According to rVV10, Sb<sub>2</sub>SSe<sub>2</sub> (Cm, #8) has a bulk modulus K of 39 GPa.
At the HSE06 hybrid DFT level, Zr<sub>3</sub>Ti<sub>3</sub>Sn<sub>2</sub>Si (P-62m, #189) shows a bulk modulus K of 123 GPa.
According to DFT (PBEsol), Hf2VGe2 (P4/mbm) has a bulk modulus K of 158 GPa.
According to DFT (PBEsol), Lu2PdCu (Pmc21) has a bulk modulus K of 94 GPa.
At the PET-OMat-S (machine-learned potential) level, GaB<sub>4</sub>As<sub>5</sub> (Imm2, #44) shows a bulk modulus K of 108 GPa.
At the DFT (PBEsol) level, Hf<sub>2</sub>CoCuGe<sub>2</sub> (P3m1, #156) shows a bulk modulus K of 160 GPa.
At the DFT (PBEsol) level, cadmium metaniobate (C2/m, #12) shows a bulk modulus K of 112 GPa.
At the PET-OMat-S (machine-learned potential) level, ZnVO3 (P-1) shows a bulk modulus K of 67 GPa.
At the rVV10 level, tin disulfide (P4<sub>2</sub>/nmc, #137) shows a bulk modulus K of 31 GPa. Measurements on SnS2 (P-3m1) find a bulk modulus of 27.9 GPa.
According to PET-OMat-S (machine-learned potential), Fe<sub>3</sub>Ni<sub>2</sub>Pt<sub>4</sub> (Imm2, #44) has a bulk modulus K of 180 GPa.
According to EAM (force field), TiTaMo3 (Fmm2) has a bulk modulus K of 209 GPa.
At the PET-OMat-S (machine-learned potential) level, TiPtPdAu (I-4m2) shows a bulk modulus K of 193 GPa.
At the rVV10 level, Nb<sub>2</sub>VS<sub>6</sub> (Cm, #8) shows a bulk modulus K of 50 GPa.
At the PET-OMat-S (machine-learned potential) level, ZrTa5NiGe2 (Amm2) shows a bulk modulus K of 181 GPa.
According to DFT (PBEsol), LaZnSi (F222, #22) has a bulk modulus K of 83 GPa.
According to PET-OMat-S (machine-learned potential), SrLa<sub>4</sub> (I4/mmm, #139) has a bulk modulus K of 19 GPa.